Calculated properties

formula; system; theory; remark; log10 of the relative uptake rate on Mo(110) versus SiO₂ at 250 °C; log10 of the relative uptake rate on Mo(110) versus SiO₂ at 400 °C
bare Mo(110) surface relative to amorphous SiO₂ with 4.1 OH nm⁻²; "initial uptake of MoCl5 after the inhibitor benzotriazole (100 Pa; a layer with a one-molecule gap in each cell wherever it stays), under 10 Pa of precursor"; transition-state theory on r2SCAN+rVV10 (no better than guessing on published processes); "this method missed its lab check on sticking probabilities; first steps on ideal surfaces, not a film's selectivity; one patch of a glass that a learned potential made; the slab has a lower form; this approach missed its lab check on selectivity; uptake on Mo(110) may be too high; uptake on SiO2 may be too low"; 3.2; 3.6